RPBE ΔSCF on r²SCAN+rVV10 geometries gives a C atom (bonded to 3 H and F) of intact adsorbed CH3F on clean C54 TiSi$_2$(001) surface (coverage 0.64 per nm²) (remark: its lab check passed, but had no case like this; the thin slab distorts; the surface is metastable, as it has a lower form) a core-level C 1s binding energy (from the Fermi level, calibrated to one measured line) of 287.37 eV. r2SCAN predicts that Ni2Si (space group Pnma) (Co2Si-type structure, axes b < a < c, in shear on (010) along [100], other stresses relaxed) has a true shear stress (at 1.4% shear strain) of 1.16 GPa, a true shear stress (at 3.5% shear strain) of 2.91 GPa, a true shear stress (at 7% shear strain) of 5.18 GPa, a true shear stress (at 10.5% shear strain) of 6.66 GPa, a true shear stress (at 11.4% shear strain) of 6.59 GPa and a true shear stress (at 12.2% shear strain) of 6.80 GPa. TASK on r²SCAN geometries predicts that InSb:S (F-43m, N_S = 9.0×10²⁰ cm⁻³, 6.25% of Sb sites) (periodic array of neutral dopants, at the undoped r2SCAN+rVV10 lattice, no spin-orbit coupling) (remark: not checked against measurements; the sampled k-points may miss some valleys) has a Fermi level above the conduction band edge (undoped host with as many electrons in jellium) of 1.116 eV. B3LYP-D4/C-PCM with no outer waters predicts that the aqueous [Cu(NO$_3$)$_3$(H$_2$O)$_2$]⁻ ion (square pyramidal, doublet, ligand bound by 3 O; ligand, in any protonation state: nitrate) has a shortest bond length from Cu to the ligand's O of 1.997 Å, a longest bond length from Cu to the ligand's O of 2.033 Å, a shortest bond length from Cu to water of 1.985 Å and a longest bond length from Cu to water of 2.253 Å. r2SCAN gives an ordered alloy with Pd on 1 of 16 Ru sites in ruthenium metal (space group P6$_3$/mmc, No. 194) (neutral Ru15Pd cell of symmetry P-6m2) a mean lattice constant a (of the host's cell) of 2.707 Å and a mean lattice constant c (of the host's cell) of 4.273 Å. r2SCAN predicts that an O atom (bonded to 4 In; 2.49 Å from the defect) at an O vacancy holding one H (charge +1; as H on metal; the missing O was bonded to 2 In and 2 Zn; nearest metals Zn at 1.9 Å, In at 2.1 Å, In at 2.2 Å, Zn at 2.7 Å and Zn at 3.4 Å) in amorphous oxide of In and Zn in the atomic ratio 1:2 (remark: such values missed their lab check; a learned potential made the glass; includes a lasting rearrangement of the glass) has a quadrupole coupling C_Q of ¹⁷O of 2.90 MHz and a field-gradient asymmetry η of 0.26. PBEsol on HSE06 geometries gives a complex of an Al substitutional and a Mg substitutional in diamond (carbon) (charge 0, spin 1/2, about Cs symmetry, nucleus: C with 4 C at 1.50 to 1.56 Å, 1.5 Å from the atom with the most spin, mean of 2 alike) an isotropic ¹³C hyperfine coupling a of -3.17 MHz, an axial ¹³C hyperfine coupling b (A∥ = a + 2b) of 1.42 MHz and a net spin on the atom (in its Voronoi cell) of 0.007 electrons. r2SCAN gives a complex of O on the N site and the H interstitial in h-boron nitride (at the measured lattice, charge 0, Cs symmetry) a bond length H-B (at the defect) of 1.190 Å, a mean distance from O to 2 B neighbours (for the defect's O) of 1.437 Å and a net spin moment of 0 μB. PBE0-D3(BJ)/SMD//B3LYP-D4 with 12 explicit outer waters gives the aqueous equilibrium [As(C4H4O6)(OH)] ⇌ [As(C4H3O6)(OH)]⁻ + H⁺ (ligand, in any protonation state: L-tartrate) (remark: the same calculation in ωB97M-V/SMD missed its lab check; the method's mean absolute error on like measurements is 2.2 log units) a pKa at 25 °C of 3.5. DD-RSH-CAM predicts that Be on the Ta site in orthorhombic tantalum(V) nitride (on the 8f site with 6 N neighbours at a mean 2.09 Å) (remark: this charge state isn't settled) has a distance from the Be atom to its nearest neighbour, N (charge +1) of 1.74 Å, a displacement of the Be atom from the lattice site (charge +1) of 0.61 Å, a distance from the Be atom to its nearest neighbour, N (charge -3) of 1.64 Å and a displacement of the Be atom from the lattice site (charge -3) of 0.81 Å. PBEsol predicts that structurally amorphous Ru$_{24}$Ta$_{36}$C$_{40}$ (melt-quenched) (remark: some light atoms bonded to each other; one sample is partly crystalline; a learned potential made the glass) has a shortest distance from Ru to the nearest Ru of 2.48 Å, a shortest distance from Ru to the nearest Ta of 2.45 Å, a shortest distance from Ru to the nearest C of 1.91 Å, a shortest distance from Ta to the nearest Ta of 2.73 Å, a shortest distance from Ta to the nearest C of 2.04 Å and a shortest distance from C to the nearest C of 1.41 Å. LAK on r²SCAN geometries gives an O atom (bonded to 3 Ga and 1 Zn; 3.79 Å from the defect) at interstitial H (charge -1; as H on metal; nearest metals Ga at 1.7 Å, Ga at 1.8 Å, Zn at 2.7 Å, Zn at 3.0 Å and Ga at 3.1 Å) in amorphous oxide of Ga and Zn in the atomic ratio 2:1 (remark: such values missed their lab check; a learned potential made the glass; usually not the lowest form at this charge; the sign means little, as η is near 1) a quadrupole coupling C_Q of ¹⁷O of 3.62 MHz. r²SCAN+rVV10//rev-vdW-DF2 predicts that the reaction O2* → 2 O* on Ir(111) precovered with 1.9 (Cp) per nm² (1.61 nm² cell) (remark: the same calculation in rev-vdW-DF2 missed its lab check on clean surfaces' barriers; the layer has a lower arrangement that the search missed; any barrier to entering the layer is left out) has an energy of the transition state relative to the gas-phase reactant of -1.49 eV. r2SCAN predicts that N on the O site in rutile germania (charge -1, C2v symmetry, local vibrational mode: the only one) has a share of the mode's kinetic energy (on the defect's N) of 0.84, a share of the mode's kinetic energy (on a nearby O) of 0.08, a share of the mode's kinetic energy (on a Ge 1.82 Å from the defect's N) of 0.02 and an angle of the motion from the c axis (for the defect's N) of 90 degrees. r2SCAN gives a P substitutional in face-centered cubic gold (remark: the same calculation in PBEsol missed its lab check) a relaxation volume of 1.3 Å³, a slope of the formation energy with tensile biaxial strain in the (111) plane of -7 meV/%, a slope of the formation energy with tensile strain under uniaxial stress along [100] (minimum over orientations) of -4 meV/% and a slope of the formation energy with tensile strain under uniaxial stress along [100] (maximum over orientations) of 1 meV/%. harmonic transition-state theory on RPBE//rev-vdW-DF2 predicts that the reaction Rh(cod)(Cp)* → Rh(Cp)* + cod* on Rh(100) (cod: 1,5-cyclooctadiene) (remark: a much lower path may exist; DFT didn't follow the whole path) has a log10 of the forward rate constant in s⁻¹ (200 °C) of -16.0, a log10 of the forward rate constant in s⁻¹ (300 °C) of -10.8, a log10 of the forward rate constant in s⁻¹ (400 °C) of -7.2, a log10 of the backward rate constant in s⁻¹ (300 °C, per site at unit coverages) of -19.8 and a log10 of the reaction probability per collision from the gas (300 °C) of -25.9. ωB97M-V/SMD//B3LYP-D4 predicts that the second transition state in the aqueous cleavage of the Si-O bond of Si(OH)3-OB(OH)2 (a cluster model of borosilicate glass) by HF with HCl (3 further explicit waters, etchant at 1 mol/L, its parts already together, associative path; at this point: H transfer) has a Si-O Wiberg bond order (bond to the leaving group) of 0.45, an intrinsic atomic orbital charge on the central Si of 1.93 e and an intrinsic atomic orbital charge on the leaving O of -0.80 e. r²SCAN on r²SCAN+rVV10 geometries gives a surface Zn atom (bonded to 3 O, and to N of the adsorbate; level with the adsorbate-free surface's top heavy atom; one of 2 alike) beside the adsorbed product of the step ZrCp(NMe2)3 → Zr(C5H5)(NMe2)2* + NMe2* on bare (10$\bar{1}$0) facet of hexagonal wurtzite ZnO (coverage 0.75 per nm²) (remark: the product may have lower forms) a Bader charge of Zn (ground state) of 1.22 e and a Bader charge of Zn (with the core hole, counting its charge) of 1.78 e. r²SCAN with HSE06 band edges predicts that the N interstitial in C-type lanthana (remark: a lower state may be missing; such peaks were too low in GaN) has an emission peak if radiative (hole capture at charge -1) of 1.33 eV. r²SCAN ΔSCF on r²SCAN+rVV10 geometries gives a C atom (bonded to 3 C, and to W of the surface) of intact adsorbed Ru(EtCp)2 on bare W(110) (coverage 0.88 per nm²) (remark: its lab check passed, but had no case like this; partly dissociated, with a bond stretched by over 18%) a core-level C 1s binding energy (from the Fermi level, calibrated to one measured line) of 283.80 eV. PBEsol gives P on Pt's site at the 1/2⟨110⟩ 60° dislocation in Pt (space group Fm-3m) (Burgers vector 1/2⟨110⟩, line along ⟨110⟩, glide plane (111), one defect per 8.3 Å of line) a distance from P to its nearest atom (in the bulk) of 2.33 Å and a Löwdin charge of P (in the bulk) of -0.09 e. r²SCAN+rVV10 with HSE06 band edges predicts that Ba on As's site in As2Se3 (space group C2/m) (on the 4i site with 6 Se neighbours at a mean 2.68 Å, with the pure elements as reservoirs) (remark: not converged with the cell's size; not checked against measurements) has a formation energy with Fermi level in mid gap of -3.15 eV and a most stable charge with Fermi level in mid gap of -1 e. HSE06 on r²SCAN geometries predicts that an Ca atom dissolved interstitially in amorphous La$_2$Si$_2$O$_7$ (mean over cells' lowest sites) (remark: not checked against measurements; a learned potential made the glass; a charge between them is left out, as it didn't stay on the guest) has a transition level above valence band (+2/0) of 4.75 eV. DD-PBE0 on HSE06 geometries gives a complex of Cl on the C site and vanadium on the Si site in 4H-silicon carbide (space group P6$_3$mc, No. 186) (4H polytype, charge +2, spin 1, on the quasi-cubic site of C and the quasi-cubic site of Si, about C3v symmetry, nucleus: Cl with 3 Si at 2.29 Å and 1 V at 2.35 Å, part of the defect, 2.35 Å from the atom with the most spin) (remark: the isotropic part lacks core polarization) an isotropic ³⁵Cl hyperfine coupling a of -7.27 MHz and an axial ³⁵Cl hyperfine coupling b (A∥ = a + 2b) of -0.57 MHz. optB88-vdW//rev-vdW-DF2 predicts that the decomposition of adsorbed AlH(N(CH$_3$)$_2$) to adsorbed Al(N(CH$_3$)$_2$) and an adsorbed hydrogen atom on the Al/Ru-terminated (110) surface of RuAl (remark: the same calculation in rev-vdW-DF2 missed its lab check; the top lies below the separated reactants or products) has an activation barrier from the adsorbed reactant of 0.07 eV. LDA on r²SCAN+rVV10 geometries predicts that a shorted metal-ferroelectric-metal structure of Pca2_1 Hf$_{0.5}$Zr$_{0.5}$O$_2$(001) with W(110) as top and bottom electrodes (8 cation planes thick, ordered alloy, bcc W strained to fit the film, abrupt single-domain model, polarization counted from cubic fluorite, with 1 O added for each outermost cation at its top interface) (remark: not checked against measurements; such voltages were far off in lab checks, mostly with the wrong sign) has a built-in voltage (top electron barrier minus bottom, at zero displacement field) of -0.02 V. r2SCAN gives an O atom (bonded to 3 Ga; 2.93 Å from the defect) at an O vacancy holding two H (charge 0; as two H on metals; the missing O was bonded to 2 Ga and 1 Zn; nearest metals Ga at 1.7 Å, Ga at 2.9 Å, Ga at 3.1 Å, Zn at 3.6 Å and Ga at 3.7 Å) in amorphous oxide of Ga and Zn in the atomic ratio 1:1 (remark: such values missed their lab check; a learned potential made the glass; includes a lasting rearrangement of the glass) a quadrupole coupling C_Q of ¹⁷O of 4.73 MHz and a field-gradient asymmetry η of 0.45. PBEsol predicts that the band of the Si-Cl stretch of Cl bonded to Si (mixed with the skeletal bend at Si bonded to three Cl and two O; one mode per cell) at the reacting site after the step O-H* + SiCl4 → O-SiCl3* + HCl on hydroxylated m-HfO$_2$($\bar{1}$11) with 2.3 terminal and 2.3 bridging OH groups per nm² (1.3 nm² cell) (remark: not checked against measurements; the product may have lower forms) has an infrared intensity (per cell, field normal to the surface) of 9.7 km/mol. r2SCAN gives the B interstitial in ditantalum nitride (space group P$\bar{3}$1m, No. 162) (another low site, B next to 6 Ta and 1 N, host N displaced off the lattice sites, 2.09 Å from the nearest ideal Ta site) a shortest B-Ta distance of 2.16 Å, a shortest B-N distance of 2.68 Å and a distance of B from the nearest vacated N site of 2.4 Å. rev-vdW-DF2 gives the transition state for diffusion of O into the Mo/Si-terminated tetragonal MoSi2(110) surface (the most weakly bound atom of an adsorbed layer of 9.3 O atoms/nm² (5 per cell), with the others left on the surface, between its most stable site on the surface and that up to 2.15 Å deep) (remark: a whole plane shifted sideways, so it may depend on the slab's size; the highest saddle may be that of a move along the surface; the saddle leads to a state with a displaced host atom; the saddle leads to a state with another adatom moved) a height of O above the clean surface's top atoms of 1.17 Å, a distance from O to the nearest Si of 1.68 Å, a distance from O to the nearest Mo of 2.00 Å, a distance from O to the nearest other O of the layer of 2.60 Å and a Bader charge of O of -1.37 e. HISS predicts that an O vacancy near the interface of HfO2/SiO2 on Si(001) (model 2) (1.1 Å into the amorphous HfO2 from interface 3, the second interface of SiO2 with HfO2, at a site bonded to 2 Hf + 1 Si, Fermi level at the VBM of Si, against O2 molecules) (remark: one site in one model; not checked against measurements) has a formation energy (charge +1) of 6.10 eV and a formation energy (charge 0) of 6.00 eV. r²SCAN+rVV10//rev-vdW-DF2 gives the elementary step Al(CH$_3$CH(CH$_2$)CH$_3$)(C5H5)* -> Al(CH$_3$CH(CH$_2$)CH$_3$)* + C5H5* over Al-terminated NiAl(100) (remark: the same calculation in rev-vdW-DF2 missed its lab check; an adsorbate's ring lies on the surface, and has nearly left its metal; no saddle, as the path falls straight to the products) an energy of the proposed path's top above the adsorbed reactant of 0.07 eV.